{"formula": "ordered W0.75Mo0.25S2", "sg": "Imm2, orthorhombic", "case": "biaxial ε_∥ = -1.6%, (010) plane", "xc": "PBE+D3(BJ)", "lattice constant a [Å]": 3.102, "lattice constant b [Å]": 24.35, "lattice constant c [Å]": 5.374, "density [g/cm³]": 7.395, "mean distance to the nearest neighbour [Å]": 2.395, "shortest distance from S to its first shell of neighbours [Å]": 2.391}
{"formula": "ordered Ta0.5Nb0.5VO5", "sg": "Pm, monoclinic", "case": "biaxial ε_∥ = +1%, (100) plane", "xc": "DFT (PBE)", "lattice constant a [Å]": 5.490, "lattice constant b [Å]": 3.487, "lattice constant c [Å]": 11.99, "density [g/cm³]": 3.877, "mean distance to the nearest neighbour [Å]": 1.789, "shortest distance from V to its first shell of neighbours [Å]": 1.640}
{"formula": "HfZr2O6", "sg": "P-3m1, trigonal", "case": "at 8 gigapascals", "xc": "DFT (PBE)", "lattice constant a [Å]": 3.574, "lattice constant c [Å]": 8.758, "density [g/cm³]": 7.830, "mean distance to the nearest neighbour [Å]": 2.185, "shortest distance from Zr to its first shell of neighbours [Å]": 2.190, "longest distance from Zr to its first shell of neighbours [Å]": 2.197}
{"formula": "Mn2PI", "sg": "Cm", "xc": "DFT (PBE)", "lattice constant a [Å]": 6.685, "lattice constant b [Å]": 3.832, "lattice constant c [Å]": 6.735, "density [g/cm³]": 5.435, "mean distance to the nearest neighbour [Å]": 2.530, "β of the conventional cell [°]": 108.5}
{"formula": "BiMn2VO7", "sg": "Cm, monoclinic", "case": "biaxial ε_∥ = +1%, (001) plane", "xc": "DFT (PBE)", "lattice constant a [Å]": 7.426, "lattice constant b [Å]": 7.194, "lattice constant c [Å]": 5.376, "density [g/cm³]": 5.706, "mean distance to the nearest neighbour [Å]": 1.866, "shortest distance from Mn to its first shell of neighbours [Å]": 1.903}
{"formula": "RuCoNi2Si8", "sg": "R-3m, rhombohedral", "xc": "DFT (PBE)", "lattice constant a [Å]": 3.848, "lattice constant c [Å]": 38.31, "density [g/cm³]": 5.092, "mean distance to the nearest neighbour [Å]": 2.346, "shortest distance from Si to its first shell of neighbours [Å]": 2.298, "longest distance from Si to its first shell of neighbours [Å]": 2.926}
{"formula": "WTiSi2", "sg": "Pm, monoclinic", "xc": "DFT (PBEsol)", "lattice constant a [Å]": 4.812, "lattice constant b [Å]": 3.997, "lattice constant c [Å]": 11.86, "density [g/cm³]": 8.385, "mean distance to the nearest neighbour [Å]": 2.507, "β of the conventional cell [°]": 90.63}
{"formula": "Fe3B2O6", "sg": "Pnnm, orthorhombic", "xc": "PBE+U", "lattice constant a [Å]": 4.629, "lattice constant b [Å]": 5.619, "lattice constant c [Å]": 8.682}